We ran HSEsol+SOC on monoclinic CsKO2Cl (Cm) (in the CsRbO2Cl lattice) and found that its density of states within about 0.2 eV of the Fermi level is 0.853 states/eV per atom.
When orthorhombic TaPt (Cmcm) is calculated with PET-OMAD-S (machine-learned potential), the lowest optical phonon at the zone centre (negative if imaginary) is 87.28 cm⁻¹.
We ran DFT-r2SCAN on rhombohedral ordered Mg0.75Zn0.25Ge2 (R-3m) and found that its lowest optical phonon at the zone centre (negative if imaginary) is -66.05 cm⁻¹.
We ran PBEsol+D3(BJ) on MgInGa4S8 (F-43m) (-3% uniaxial strain along [111]) and found that its calculated band gap is 0.00 eV.
We ran DFT-HSE06 on trigonal LaYCN2O2 (P3m1) (under an applied pressure of 5 GPa) and found that its lowest optical phonon at the zone centre (negative if imaginary) is 106.5 cm⁻¹.
When trigonal InGa5As6 (P3m1) is calculated with DFT-r2SCAN, the lowest optical phonon at the zone centre (negative if imaginary) is 36.08 cm⁻¹.
When rhombohedral ordered Mg0.8Zn0.2Se (R3m) is calculated with DFT (LDA), the volume is 25.0 Å³ per atom.
When CsRbK2O4 (C2) is calculated with SCAN+rVV10 (remark: doubtful), the hole mass (harmonic mean over directions) is 5.902 m_e.
When In4GaN5 (R-3m) is calculated with DFT-PBEsol (remark: without LO-TO splitting), the top optical phonon is 559 cm⁻¹.
When rhombohedral MgZr2N (R-3m) is calculated with DFT-PBEsol, the energy of formation is -0.97 eV per atom.
We ran MS-PBEl on Y2RhNi (P4/mmm) and found that its volume is 19.8 Å³ per atom.
When orthorhombic Sr2AgCd (Amm2) (in the Sr2AgZn lattice) is calculated with PET-OMAD-S (machine-learned potential) (remark: without LO-TO splitting), the top optical phonon is 138 cm⁻¹.
When rhombohedral AuBiTe2 (R-3m) is calculated with DFT-HSE06, the volume is 28.4 Å³ per atom.
We ran DFT-r2SCAN on tetragonal Al4SnSiSe2 (I-4) and found that its mean electronic relative permittivity is 10.00 and its long-wavelength refractive index (mean over directions) is 3.162.
We ran DSH on tetragonal Cs3AgAuI (I4/mmm) and found that its calculated band gap is 1.37 eV.
We ran N12 on Mn2OSe (P3m1) (at 1 GPa) and found that its density of states within about 0.2 eV of the Fermi level is 0.562 states/eV per atom, its mean Fermi velocity is 2.424 10⁵ m/s, its spin polarisation near the Fermi level is 24.07 % and its largest spin moment on one atom is 2.269 μB.
When tetragonal Sc2HfAlC (P4/mmm) is calculated with MACE-MPA-0 (machine-learned potential), the elastic constant C44 is 91.57 GPa, the Poisson's ratio (Hill average) is 0.194, the longitudinal speed of sound in a polycrystal is 6.364 km/s, the transverse speed of sound in a polycrystal is 3.922 km/s and the elastic Debye temperature is 492.6 K.
We ran GFN1-xTB (tight binding) on SnSi2Ge2 (Cm) and found that its highest zone-centre vibration of the computed cell is 372.7 cm⁻¹ and its energy of mixing from SnSi4 and SnGe4 in the C2/m structure is -65.07 meV/atom.
When tetragonal Pb3S2Se (I4/mmm) is calculated with DFT-HSE06, the lattice constant a is 4.271 Å, the lattice constant c is 18.10 Å, the density is 7.689 g/cm³, the mean distance to the nearest neighbour is 2.975 Å, the shortest distance from Se to its first shell of neighbours is 3.020 Å and the longest distance from Se to its first shell of neighbours is 3.076 Å.
We ran PET-OMAD-S (machine-learned potential) on tetragonal TiWRu4Al2 (P4/mmm) and found that its volume is 13.8 Å³ per atom.
We ran MS-PBEl on tetragonal IrPt4 (I4/m) (uniaxially strained by +2% along [110]) and found that its density of states within about 0.2 eV of the Fermi level is 1.454 states/eV per atom, its energy relative to the unstrained cell is 4.420 meV/atom and its uniaxial stress, positive in tension is 4.487 GPa.
When rhombohedral BeHgCd2S4 (R3m) is calculated with B3LYP, the calculated smallest direct gap is 1.901 eV, the elastic constant C11 is 50.80 GPa, the elastic constant C12 is 67.18 GPa, the elastic constant C13 is 40.91 GPa, the elastic constant C33 is 123.2 GPa and the elastic constant C44 is 17.61 GPa.
When tetragonal La3ZnN3 (P4/mmm) is calculated with r2SCAN+SOC, the volume is 18.2 Å³ per atom.
We ran DFT-PBEsol on RbTlI2O6 (Pm) (remark: without LO-TO splitting) and found that its top optical phonon is 760 cm⁻¹.